HfO<sub>2</sub> in the polar orthorhombic Pca2_1 structure with Al replacing 12.5% and Ge replacing 6.25% of the cations, charge-balanced by vacancies on 3.12% of the O sites, 0 GPa, Hf<sub>26</sub>Al<sub>4</sub>Ge<sub>2</sub>O<sub>62</sub> quasirandom supercell, single configuration | r2SCAN+rVV10 (remark: the polar phase is strongly distorted) | cell volume per cation: 32.39 Å³ | ⟨δ<sub>polar</sub>⟩ of the anions from fluorite sites: 0.147 Å
Ruddlesden-Popper Sr2TiO4, (001) film at -1% biaxial strain, space group I4/mmm, the ideal Ruddlesden-Popper cell's axes a ≤ b, single domain at 0 K and fixed strain | PBEsol (remark: the same calculation in r2SCAN+rVV10 missed its lab check) | mean static dielectric constant ε<sub>0</sub>: 47.1 | through-thickness static relative permittivity: 21.2 | static relative permittivity along the a axis: 60.0 | total (electronic + ionic) dielectric constant along b: 60.0 | static dielectric constant along c: 21.2
gas-phase reaction Cu(hfac)(thf) → Cu(hfac) + THF, hfac: hexafluoroacetylacetonato, thf: tetrahydrofuran | a collision-limit estimate on r2SCAN-D4//PBE0-D3(BJ) (remark: not checked against measurements) | upper-bound log10 k(p→∞) at 200 °C, with k in s⁻¹: 5.2 | upper-bound log10 k(p→∞) at 300 °C, with k in s⁻¹: 7.5 | upper-bound log10 k(p→∞) at 400 °C, with k in s⁻¹: 9.1
Cl substituting for Co at the symmetric Σ3 [1-10] tilt grain boundary with (112) boundary plane in fluorite CoSi<sub>2</sub>, solute at the Co site with the most free volume, 1 atom per 1.04 nm² | r2SCAN (remark: not checked against measurements) | solute segregation energy, referenced to a substitutional site in bulk CoSi<sub>2</sub> (negative values favour segregation): -0.22 eV
defect of charge +2 consisting of holes self-trapped as a peroxide in an amorphous oxide of indium, gallium and zinc in the atomic ratio 1:4:1, on atoms within a few angstroms of one oxygen site at the valence band top, originally bonded to gallium at 1.83 and 1.84 Å and zinc at 1.96 Å | DD-PBE0 (remark: a learned potential made the glass; not checked against measurements, and a related check on crystals missed; one site in one model) | charge-state transition level (0/2+) under the CBM: 2.37 eV | charge-state transition level (0/2+) referenced to the VBM: 1.69 eV
pristine Mo(110), surface Mo atom (bonded to 10 Mo, and to Cl and Mo of the adsorbate; 0.1 Å above the adsorbate-free surface's top heavy atom) beside the adsorbed product of the step MoO2Cl* → MoO2* + Cl* (earlier: MoO2Cl2 dissociates at its bond to Cl), adsorbed at a surface density of 0.89 × 10¹⁴ per cm² | RPBE ΔSCF on r2SCAN+rVV10 geometries (remark: its lab check passed, but had no case like this; the product may have lower forms) | Mo 3d5/2 core-electron binding energy (CEBE) from E<sub>F</sub> on a scale anchored to one measured line: 227.83 eV | molybdenum 3d5/2 core-electron binding energy shift (ΔCEBE) from the same level in the substrate: -0.07 eV
the gas-phase reaction HBr → Br + H | ωB97M-V//PBE0-D3(BJ) (remark: not checked against measurements) | molar reaction enthalpy at 298 K: 355.1 kJ mol⁻¹
wurtzite ZnO, Zn monovacancy (V<sub>Zn</sub>), net spin moment: 3 μB for charge +1, 2 μB for charge 0 | DD-r2SCAN | ΔQ (+1/0): 2.85 amu^½ Å | largest shift in atomic position between the relaxed +1 and 0 charge states: 0.17 Å